Computed values

Formula; Space group; Case; Functional; Remark; Result
VAl; P21/m; on the lattice of NbAl; GGA-PBEsol; -; "density of states within about 0.2 eV of the Fermi energy 0.788 states/eV per atom; mean carrier speed at the Fermi energy 2.427 10⁵ m/s"
YAu3P; #107; -; HSEsol+SOC; -; density of states within about 0.2 eV of the Fermi energy 0.249 states/eV per atom
ZrCuSi2; #129; -; optB88-vdW; -; density of states within about 0.2 eV of the Fermi energy 0.437 states/eV per atom
NiPtSb2; #164; -; GGA-PBEsol; -; "density of states within about 0.2 eV of the Fermi energy 0.549 states/eV per atom; mean carrier speed at the Fermi energy 6.448 10⁵ m/s; polycrystalline shear modulus in the Voigt-Reuss-Hill approximation 44.95 GPa; polycrystalline Young's modulus (Hill) 121.3 GPa; elastic modulus C11 183.3 GPa; elastic modulus C12 105.8 GPa"
α-Ti; -; +1.8% shear deformation between [0001] and [11-20]; LDA; -; "density of states within about 0.2 eV of the Fermi energy 1.244 states/eV per atom; mean carrier speed at the Fermi energy 2.491 10⁵ m/s; E_strain 0.648 meV atom⁻¹; stress in shear 0.642 GPa"
In2B3P5; #44; -; SCAN; -; density of states within about 0.2 eV of the Fermi energy 0.068 states/eV per atom
CaYIr2Ga; #44; -; OFR2; -; density of states within about 0.2 eV of the Fermi energy 0.534 states/eV per atom
TiRhGa; #194; -; LDA; -; density of states within about 0.2 eV of the Fermi energy 0.607 states/eV per atom
V2Ag3; #139; -; GGA-PBEsol; -; "density of states within about 0.2 eV of the Fermi energy 1.123 states/eV per atom; polycrystalline shear modulus in the Voigt-Reuss-Hill approximation 44.73 GPa; polycrystalline Young's modulus (Hill) 122.4 GPa; elastic modulus C11 271.6 GPa; elastic modulus C12 75.13 GPa; elastic modulus C13 127.0 GPa"
MgPdCuGa; #216; -; HSE; -; "density of states within about 0.2 eV of the Fermi energy 0.247 states/eV per atom; mean carrier speed at the Fermi energy 13.18 10⁵ m/s; polycrystalline shear modulus in the Voigt-Reuss-Hill approximation 37.65 GPa; polycrystalline Young's modulus (Hill) 101.3 GPa; elastic modulus C11 130.7 GPa; elastic modulus C12 99.09 GPa"
Pd3Cu2Ge; #65; -1% axial strain in the [010] direction; HSE; -; "density of states within about 0.2 eV of the Fermi energy 0.204 states/eV per atom; E_strain 0.516 meV atom⁻¹; longitudinal stress in uniaxial tension (+) or compression (−) -1.134 GPa"
YPt3P; P4mm; -; r²SCAN+SOC; -; density of states within about 0.2 eV of the Fermi energy 0.447 states/eV per atom
InGa3P3Bi; #160; -; HSE; -; density of states within about 0.2 eV of the Fermi energy 0.034 states/eV per atom
TiWAl; I4mm; -; HSE; -; "density of states within about 0.2 eV of the Fermi energy 0.689 states/eV per atom; mean carrier speed at the Fermi energy 3.594 10⁵ m/s; polycrystalline shear modulus in the Voigt-Reuss-Hill approximation 66.77 GPa; polycrystalline Young's modulus (Hill) 177.5 GPa; elastic modulus C11 225.2 GPa; elastic modulus C12 199.0 GPa"
Sc2N; #186; -; LDA (VWN); -; density of states within about 0.2 eV of the Fermi energy 0.851 states/eV per atom
YNbP2; R-3m; on the lattice of YHfP2; rMS-RPBEl; -; "density of states within about 0.2 eV of the Fermi energy 0.404 states/eV per atom; mean carrier speed at the Fermi energy 4.165 10⁵ m/s"
Pd3Sn; Pmmn; -; GGA-PBEsol; -; density of states within about 0.2 eV of the Fermi energy 0.382 states/eV per atom
TiPt2Ag; #139; -; GGA-PBEsol; -; "density of states within about 0.2 eV of the Fermi energy 0.431 states/eV per atom; mean carrier speed at the Fermi energy 4.950 10⁵ m/s; polycrystalline shear modulus in the Voigt-Reuss-Hill approximation 91.75 GPa; polycrystalline Young's modulus (Hill) 241.7 GPa; elastic modulus C11 287.5 GPa; elastic modulus C12 184.1 GPa"
CdPtSn2O6; Cmmm; -; OFR2; -; density of states within about 0.2 eV of the Fermi energy 0.074 states/eV per atom
ScZnGa5; #123; using the YZnGa5 cell parameters; GGA-PBEsol; -; density of states within about 0.2 eV of the Fermi energy 0.346 states/eV per atom
Sc4As3S; #65; +1% isotropic strain within the (001) plane; HSE; -; "density of states within about 0.2 eV of the Fermi energy 0.209 states/eV per atom; E_strain 2.441 meV atom⁻¹; mean in-plane stress (negative in compression) 1.946 GPa"
Zn3SiAl; #186; using the Zn3GaAl cell parameters; HSEsol; doubtful: the k-mesh, or the interpolation on it, may be too coarse; density of states within about 0.2 eV of the Fermi energy 0.333 states/eV per atom
VSnS2Se2; #164; +2% isotropic strain within the (0001) plane; LDA; -; "density of states within about 0.2 eV of the Fermi energy 0.430 states/eV per atom; spin polarisation near the Fermi level 74.22 %; highest spin moment of any atom 1.181 μB"
CdAg; #129; -; r²SCAN+D4; -; "density of states within about 0.2 eV of the Fermi energy 0.250 states/eV per atom; mean carrier speed at the Fermi energy 13.13 10⁵ m/s"